DFT results

With DFT-r2SCAN, we obtain for a zirconium-for-scandium substitution in scandium trialuminide in Pm-3m, cubic (rich limits from the elemental reference phases or the onset of spontaneous vacancy formation, neglecting secondary compound phases) (remark: not checked against measurements) a solution energy (Al-rich, Zr from bulk Zr) of -2.12 eV and a solution energy (Sc-rich, Zr from bulk Zr) of -0.15 eV.

Calculations on a tin-for-carbon substitution in dimolybdenum carbide in Pbcn, orthorhombic with DFT-r2SCAN (remark: not checked against measurements) yield a solution energy (against bulk Sn and diamond) of 7.38 eV.

With DFT-r2SCAN, we obtain for an iridium-for-silicon substitution in nickel disilicide in Fm-3m, cubic (rich limits from the elemental reference phases or the onset of spontaneous vacancy formation, neglecting secondary compound phases) (remark: not checked against measurements; may not be converged with the cell's size) a solution energy (Ni-rich, Ir from bulk Ir) of -1.16 eV and a solution energy (Si-rich, Ir from bulk Ir) of -0.99 eV.

Calculations on one Cl2 molecule in OH-containing amorphous SiO2 (OH/Si molar ratio 1/6, cell composition Si36O75H6) (lowest-energy site in one cell, centered 3.03 Å from the nearest atom of the pristine glass, shortest contact Cl–H 2.29 Å) with rev-vdW-DF2 on r²SCAN+rVV10 geometries (remark: not checked against measurements; the glass is a bond-switching model) yield a solution energy (from the free gas, negative if bound) of -0.57 eV.

With PBEsol on rescaled r²SCAN geometries, we obtain for the bound F–vacancy pair, with the vacancy on the V site, in divanadium nitride in P-31m, trigonal (F adjacent to 3 V and 1 N, including the cost of creating the V vacancy, relative to gas-phase F2 and pure vanadium) (remark: not checked against measurements) a solution energy (without zero-point energy) of 0.77 eV and a solution energy (with zero-point energy from r2SCAN) of 0.79 eV.

Calculations on Hf on Rh's site in RhSi in Pnma with optB86b-vdW on r²SCAN geometries (remark: not checked against measurements; may not be converged with the cell's size) yield a solution energy (against bulk Hf and bulk Rh) of 1.40 eV.

With r²SCAN+rVV10 on rescaled r²SCAN geometries, we obtain for the bound He–vacancy pair, with the vacancy on the Ti site, in TiAlN2 in I41/amd, tetragonal (He next to 6 N, one Al atom moved from its own site to a site of Ti, including the vacancy's formation, He taken from He gas, removed Ti referred to the pure element) (remark: not checked against measurements) a solution energy (without zero-point energy) of 3.51 eV and a solution energy (with zero-point energy from r2SCAN) of 3.62 eV.

With RPBE on r²SCAN geometries, we obtain for a potassium-for-zirconium substitution in zirconium carbide in Fm-3m, cubic (remark: not checked against measurements) a solution energy (against bulk K and bulk Zr) of 9.52 eV.

Calculations on an indium-for-niobium substitution in niobium disilicide in P6222, hexagonal (rich limits from the elemental reference phases or the onset of spontaneous vacancy formation, neglecting secondary compound phases) with DFT-r2SCAN (remark: not checked against measurements) yield a solution energy (Nb-rich, In from bulk In) of 4.88 eV and a solution energy (Si-rich, In from bulk In) of 3.27 eV.

Calculations on a single interstitial Co atom in a-Na2Si2O5 (q = 0, average of the lowest-energy sites of the cells) with PBEsol on r²SCAN geometries (remark: not checked against measurements; a learned potential made the glass) yield a solution energy (against bulk Co) of 2.98 eV and a solution energy (against a free Co atom) of -2.84 eV.

With PBEsol on r²SCAN geometries, we obtain for a copper-for-osmium substitution in OsAl in Pm-3m, cubic (remark: not checked against measurements) a solution energy (against bulk Cu and bulk Os) of 0.06 eV.

With PBEsol on rescaled r²SCAN geometries, we obtain for bromine at an interstitial site in platinum in Fm-3m, cubic (energetically favored site, bromine surrounded by 4 Pt, supplied by HBr decomposition giving off H2) (remark: not checked against measurements; run without spin, though r2SCAN would give the crystal moments; the small cell strains the interstitial, raising its energy) a solution energy (without zero-point energy) of 7.41 eV and a solution energy (with zero-point energy from r2SCAN) of 7.43 eV.

With RPBE on r²SCAN geometries, we obtain for a beryllium-for-nitrogen substitution in tantalum nitride in P-6m2, hexagonal (remark: not checked against measurements; may not be converged with the cell's size) a solution energy (against bulk Be and N2) of 5.45 eV.

Calculations on a beryllium-for-tantalum substitution in Ta2AlC in P63/mmc, hexagonal with PBEsol on r²SCAN geometries (remark: not checked against measurements) yield a solution energy (against bulk Be and bulk Ta) of 2.38 eV.

With PBE0-D3(BJ) on r²SCAN+rVV10 geometries, we obtain for one Ne atom in a-Ta2O5 (lowest-energy site in one cell, centered 2.55 Å from the nearest atom of the pristine glass, shortest contact Ne–O 2.63 Å) (remark: not checked against measurements; a learned potential made the glass) a solution energy (from the free gas, negative if bound) of 0.05 eV.

With DFT-r2SCAN, we obtain for a vanadium-for-silicon substitution in iridium monosilicide in Pnma, orthorhombic (rich limits from the elemental reference phases or the onset of spontaneous vacancy formation, neglecting secondary compound phases) (remark: not checked against measurements) a solution energy (Ir-rich, V from bulk V) of -0.17 eV and a solution energy (Si-rich, V from bulk V) of 1.29 eV.

Calculations on a single interstitial Ru atom in a-As2Se3 (net charge +3, Fermi energy at midgap, cell average over ground-state sites) with HSE06 on r²SCAN geometries (remark: not checked against measurements; a learned potential made the glass; charge or spin leaves the guest in some cells; an electronic state is unsure; the guest binds to a flaw of the glass in some cells) yield a solution energy (against a free Ru atom) of -3.59 eV.

With RPBE on r²SCAN geometries, we obtain for Pt on C's site in Ta2C in P-3m1 (remark: not checked against measurements) a solution energy (against bulk Pt and diamond) of 6.18 eV.

Calculations on a potassium-for-molybdenum substitution in molybdenum mononitride in Pnma, orthorhombic (rich limits from the elemental reference phases or the onset of spontaneous vacancy formation, neglecting secondary compound phases) with PBEsol on r²SCAN geometries (remark: not checked against measurements; the perfect host can distort, which makes this less sure) yield a solution energy (Mo-rich, K from bulk K) of 4.24 eV and a solution energy (N-rich, K from bulk K) of 3.17 eV.

Calculations on an interstitial tin impurity in amorphous hydrogenated carbon (a-C:H, 36% H) (net charge +2, Fermi energy at midgap, cell average over ground-state sites) with DFT-r2SCAN (remark: not checked against measurements; the glass is a bond-switching model; charge or spin leaves the guest in some cells) yield a solution energy (against bulk Sn) of 5.16 eV and a solution energy (against a free Sn atom) of 2.03 eV.

Calculations on Ag on Si's site in Ni3Si in Pm-3m (rich limits set by the pure elements or spontaneous vacancies, ignoring other compounds) with PBEsol on r²SCAN geometries (remark: not checked against measurements) yield a solution energy (Ni-rich, Ag from bulk Ag) of 1.48 eV and a solution energy (Si-rich, Ag from bulk Ag) of 3.60 eV.

Calculations on one N2 molecule in amorphous Y2Si2O7 (at one cell's lowest site, centred 2.6 Å from the nearest atom of the undisturbed glass, closest contact N to O 2.52 Å) with PBE0-D3(BJ) on r²SCAN+rVV10 geometries (remark: not checked against measurements; a learned potential made the glass) yield a solution energy (from the free gas, negative if bound) of 0.28 eV.

Calculations on one He atom in amorphous GeSe2 (at one cell's lowest site, centred 3.35 Å from the nearest atom of the undisturbed glass, closest contact He to Se 3.37 Å) with rev-vdW-DF2 on r²SCAN+rVV10 geometries (remark: not checked against measurements; a learned potential made the glass) yield a solution energy (from the free gas, negative if bound) of -0.03 eV.

With PBEsol on r²SCAN geometries, we obtain for a lanthanum-for-zirconium substitution in zirconium diboride in P6/mmm, hexagonal (remark: not checked against measurements; may not be converged with the cell's size) a solution energy (against bulk La and bulk Zr) of 4.26 eV.